Simulation summary

DFT (LDA) predicts that ordered Sc0.8In0.2N (C2/m, No. 12) (remark: doubtful: it includes the strain energy of another functional's geometry) has a formation energy of -1.83 eV per atom.
DFT (LDA) gives TiSi2-type TiGe2(100) surface (film thickness 3.7 Å) a work function of 4.27 eV.
DFT (r2SCAN) predicts that hcp Cu(10-10) surface (film thickness 13.1 Å) (remark: doubtful: it includes the strain energy of another functional's geometry) has a surface energy of 1.64 J/m². Experimentally, Cu (Fm-3m) has a mean surface energy of 1.72 J/m² (at melting point).
DFT (r2SCAN) gives 3R-CuInO2(11-20) surface (film thickness 5.0 Å) a surface energy of 1.12 J/m².